Simulation summary

amorphous indium gallium zinc oxide with an atomic ratio of In:Ga:Zn = 1:4:1, Ga atom (bonded to 4 O; 3.16 Å from the defect) at an O vacancy (charge 0; the missing O was bonded to 2 Ga; nearest metals Ga at 1.7 Å, Ga at 1.7 Å, Zn at 2.7 Å, Ga at 2.9 Å and Zn at 3.1 Å); r2SCAN (remark: such values missed their lab check; a learned potential made the glass); quadrupole coupling C_Q of ⁷¹Ga: -22.1 MHz; field-gradient asymmetry η: 0.31
amorphous indium gallium zinc oxide with an atomic ratio of In:Ga:Zn = 1:2:1, Ga atom (bonded to 4 O; 2.97 Å from the defect) at an O vacancy holding two H (charge +2; as one H on metal and a hydroxyl; the missing O was bonded to 1 In, 1 Ga and 1 Zn; nearest metals Zn at 1.9 Å, Ga at 2.1 Å, In at 2.9 Å, Ga at 3.3 Å and Ga at 3.3 Å); HSE06 on r²SCAN geometries (remark: such values missed their lab check; a learned potential made the glass); quadrupole coupling C_Q of ⁷¹Ga: 11.5 MHz